Simulation summary

We ran r²SCAN molecular dynamics on one impact of a neutral 25 eV Ar atom on Si(111)-H (one H per top Si atom) with F substituted for H at 7.8 nm⁻² (incident along the normal, on a line that passes 1.72 Å from F 1.6 Å above the top and 1.72 Å from Si at the top, slab at 0 K, depths below the host's highest atom, negative above it) (remark: one trajectory, not a mean) and found that its potential energy gained by the system at time 1.2 fs is -0.02 eV, its potential energy gained by the system at time 7.1 fs is 0.07 eV, its potential energy gained by the system at time 13 fs is 0.73 eV, its potential energy gained by the system at time 19.1 fs is 2.42 eV, its potential energy gained by the system at time 25.5 fs is 3.36 eV and its potential energy gained by the system at time 32.4 fs is 6.71 eV. When the recoil ejection of O from the surface of uncovered (-111) face of HfO2 in the monoclinic phase (kick 50° from the outward normal at a random open azimuth to the O atom, which has 2 O-Hf bonds to the surface and is outermost, 1.31 nm² cell at 0 K, one trajectory after a recoil of 16.11 eV) is calculated with r²SCAN molecular dynamics, the potential energy gained by the system at time 5.99 fs is 2.92 eV, the potential energy gained by the system at time 13.85 fs is 7.11 eV, the potential energy gained by the system at time 22.92 fs is 8.20 eV, the potential energy gained by the system at time 33.45 fs is 8.75 eV, the potential energy gained by the system at time 45.4 fs is 9.31 eV and the potential energy gained by the system at time 59.94 fs is 9.74 eV.